Simulation summary

trigonal Ga₂In₂S₃Te (space group P3m1, trigonal), substitutional Br impurity at the S site (site 1 of 3), site fraction 1/12 by LDA (remark: doubtful: it includes the strain energy of another functional's geometry) -> substitution energy 0.52 eV
BaMgB2O5 (space group C2), Rb substituting for Ba, 1 in 6 by r²SCAN -> substitution energy 5.28 eV
monoclinic CaGa₄O₇ (space group C2/c, monoclinic), substitutional Se impurity at the O site (site 1 of 4), site fraction 1/14 by HSE (remark: doubtful: it includes the strain energy of another functional's geometry) -> substitution energy 3.81 eV
hexagonal B₂CaCo₃ (space group P6/mmm, hexagonal), substitutional Lu impurity at the Ca site, site fraction 1/6 by HSE -> substitution energy -1.08 eV
tetragonal BeCN₂ (space group I4̄m2, tetragonal), substitutional Ge impurity at the C site, site fraction 1/9 by LAK (remark: doubtful: it includes the strain energy of another functional's geometry) -> substitution energy 4.19 eV
tetragonal Al₂CuIrRu₂ (space group P4/mmm, tetragonal), substitutional Mo impurity at the Ru site, site fraction 1/8 by r2SCAN-L (remark: doubtful: it includes the strain energy of another functional's geometry) -> substitution energy 0.39 eV
orthorhombic GaRhY (space group Pnma, orthorhombic), substitutional Zn impurity at the Ga site, site fraction 1/8 by vdW-DF (remark: doubtful: it includes the strain energy of another functional's geometry) -> substitution energy 0.13 eV
monoclinic ordered In₀.₅Ga₀.₅Sb (space group Pm, monoclinic), substitutional Si impurity at the Sb site (site 5 of 6), site fraction 1/12 by r²SCAN -> substitution energy 0.96 eV
β-MgMoO₄, substitutional In impurity at the Mg site (site 1 of 2), site fraction 1/4 by LDA (remark: doubtful: it includes the strain energy of another functional's geometry) -> substitution energy 4.12 eV
orthorhombic CoFe₂Ni₂Pt₃ (space group Pmmm, orthorhombic), substitutional Mn impurity at the Fe site, site fraction 1/8 by PET-OMat-S (machine-learned potential) -> substitution energy -0.27 eV
triclinic AlAs₆B₃Ga₂ (space group P1, triclinic), substitutional Te impurity at the As site (site 5 of 6), site fraction 1/24 by PET-OMAD-S (machine-learned potential) -> substitution energy 0.66 eV
ilmenite-type CaO₃Sn, substitutional Ag impurity at the Ca site, site fraction 1/8 by optB88-vdW (remark: doubtful: it includes the strain energy of another functional's geometry) -> substitution energy 7.40 eV